Computed values

r2SCAN gives AlTcTh (Pnma) a shortest Tc–Al distance of 2.63 Å and a shortest Th–Tc distance of 2.71 Å.
r2SCAN gives Sc2MgIn (Fm-3m) a shortest Sc–In distance of 3.08 Å and a shortest Sc–Mg distance of 3.08 Å.
r2SCAN gives Fe₂Zr₃Si₃ (Cmcm) a shortest Fe–Si distance of 2.30 Å and a shortest Zr–Si distance of 2.75 Å.
r2SCAN+U gives Sr2NpVO6 (P21/c) a shortest V–O distance of 1.99 Å, a shortest Np–O distance of 2.09 Å and a shortest Sr–O distance of 2.54 Å.
r2SCAN gives Cu₄IrLa (Cmmm) a Cu–Cu nearest-neighbor distance of 2.47 Å, a shortest Ir–Cu distance of 2.60 Å and a shortest La–Cu distance of 2.97 Å.
r2SCAN gives ErS₂ (P2₁/c) a S–S nearest-neighbor distance of 2.15 Å and a shortest Er–S distance of 2.74 Å.
r2SCAN gives Hf5TaRu4 (P4/mmm) a shortest Hf–Ru distance of 2.78 Å and a shortest Hf–Ta distance of 2.97 Å.
r2SCAN gives Ni₂YGeP (I4mm) a shortest Ni–P distance of 2.25 Å, a shortest Ni–Ge distance of 2.35 Å and a shortest Y–Ge distance of 3.03 Å.
r2SCAN gives NbScSi₂ (P2/c) a Si–Si nearest-neighbor distance of 2.38 Å, a shortest Nb–Si distance of 2.65 Å and a shortest Sc–Si distance of 2.67 Å.
r2SCAN gives CaMnRh (P4/nmm) a shortest Mn–Rh distance of 2.57 Å and a shortest Ca–Rh distance of 3.06 Å.
r2SCAN gives Ba2Pd7In12 (P-6) a shortest Pd–In distance of 2.73 Å, a shortest Ba–In distance of 3.48 Å and a shortest Ba–Pd distance of 3.51 Å.
r2SCAN+U gives Ga₃MnNa₃O₈ (R3̄m) a shortest Mn–O distance of 1.92 Å, a shortest Ga–O distance of 1.99 Å and a shortest Na–O distance of 2.36 Å.